First-principles data

When Hf on Zr's site next to N on O's site in monoclinic ZrO2 (P21/c) (charge 0, spin 1/2, on the O site with 3 Zr at a mean 2.09 Å, about C1 symmetry, nucleus: Zr with 6 O at 2.07 to 2.28 Å and 1 N at 2.12 Å, 2.12 Å from the atom with the most spin) is calculated with DD-PBE0 on HSE06 geometries (remark: this charge is never the stable one; the isotropic part lacks core polarization), the ⁹¹Zr anisotropic hyperfine coupling constant b (A∥ = a + 2b) is -1.86 MHz.